First-principles data

With HSE06//r2SCAN+rVV10, we obtain for (2×1) Si(100) with H on every dimer atom, one each, after 0.8 nm⁻² of the H is displaced by Br (lateral cell area of 1.18 nm²) (remark: r2SCAN+rVV10 missed its lab check on level shifts) a shift of the vacuum level from the unmodified surface (against the potential deep in the slab) of 0.22 eV.

With rev-vdW-DF2//r2SCAN+rVV10, we obtain for bare HfO2(001) (monoclinic, rearranged, 11.4 HBr adsorbed per nm²) (lateral cell area of 1.05 nm²) (remark: a rebuilt layer, which a real surface needn't reach) a shift of the vacuum level from the unmodified surface (against the potential deep in the slab) of 0.48 eV.